First-principles data

Crystal & Case & Method & Remark & Result \\
\hline
binding of the C2H3O2⁻ anion to [Ge(H2O)4]²⁺ yielding [Ge(C2H4O2)(OH)(H2O)]⁺ + 2 H2O in water & ligand, in any protonation state: acetate & ωB97M-V/SMD//B3LYP-D4 with no outer waters & this method missed its lab check; the method's mean absolute error on like measurements is 9.3 log units & log10 of the binding constant at 25 °C 17.1; standard Gibbs energy of reaction at 25 °C -97.5 kJ/mol \\
F diffusion into the Si/Ti-terminated Ti5Si3(0001) surface & θ_F = 10.4 nm⁻² (5 atoms/cell), least-bound atom, IS: lowest subsurface minimum at depth ≤ 2.15 Å, FS: lowest minimum at depth 2.15–4.3 Å, rest of the adlayer still adsorbed & r2SCAN+rVV10 + harmonic transition-state theory on rescaled rev-vdW-DF2 geometries and vibrations & not checked against measurements; the slab may have a lower magnetic state & log10 of the rate constant in s⁻¹ (200 °C) -3.0; log10 of the rate constant in s⁻¹ (300 °C) -0.3; log10 of the rate constant in s⁻¹ (400 °C) 1.6 \\
2H-AlN & Ni dopant on an Al site (Ni_Al), charge -2, spin 1/2, about Cs symmetry, nucleus: N with 3 Al at 1.81 to 1.83 Å and 1 Ni at 2.07 Å, 2.07 Å from the atom with the most spin, mean of 2 alike & r2SCAN on HSE06 geometries & the sign means little, as η is near 1 & quadrupole coupling eQVzz/h of ¹⁴N 0.51 MHz \\
the aqueous oxidation of the Si-Si bond of Si(OH)3-Si(SiH3)2GeH3 (a cluster model of SiGe) by peracetic acid & 3 further explicit waters, etchant at 1 mol/L, multistep oxidation & PBE0-D3(BJ)/SMD//B3LYP-D4 & this method missed its lab check; the change with temperature is unreliable & log10 of the Eyring rate per bond in s⁻¹ (80 °C, 1 mol/L of etchant) 1.0 \\